With r²SCAN+rVV10 with HSE06 band edges, we obtain for TiN(001) deposited on LiF(110) an n-type Schottky barrier height of 4.66 eV.
With r²SCAN+rVV10, we obtain for P4/mmm MnAl(201) on a P6$_3$/mmc BN(0001) substrate (remark: this method failed a lab check: work of separation) a work of separation of 0.37 J/m^2.
With r2SCAN meta-GGA, we obtain for S impurity on a mixed (Ge,Si) site at the interface between NiSi$_{0.5}$Ge$_{0.5}$(10$\bar{1}$) and Si$_{0.5}$Ge$_{0.5}$(111) (1.88·10¹⁴ at./cm²) (remark: another sort of site lies lower; an idealized interface; this method failed its lab check) a relative energy E$_{rel}$ at the silicon site in the 1st atomic plane of NiSi$_{0.5}$Ge$_{0.5}$ (main interface site taken as zero) of 0.70 eV and a ΔE (substituting for Ge in bulk NiSi$_{0.5}$Ge$_{0.5}$, relative to the main interface site) of 1.77 eV.
With HSE06 with r²SCAN's spin-orbit shift, we obtain for 1L-In2Se3-tet/1L-PtS$_2$ a calculated E$_g$(PtS$_2$) of 2.621 eV and a calculated E$_g$(In$_2$Se$_3$-tet) of 1.504 eV.